Simulation summary

K2ClI (space group R-3m) was studied in LDA (remark: doubtful), where its hole mass (harmonic mean over directions) equals 1.017 m_e.
4H-ZnS was studied in GLLB-SC, where its hole mass (harmonic mean over directions) equals 0.450 m_e. When ZnS (phase not stated) is measured, the hole mass is 0.58 m_e (300 K, zincblende and wurtzite not distinguished).
Within PBE, the copper scandium gallium oxide Cu2ScGaO4 (space group P-3m1) ((1,1) superlattice) (remark: doubtful) is found to have a hole mass (harmonic mean over directions) of 1.419 m_e.
BiSbSe3 (space group Cc) was studied in GLLB-SC, where its hole mass (harmonic mean over directions) equals 0.726 m_e.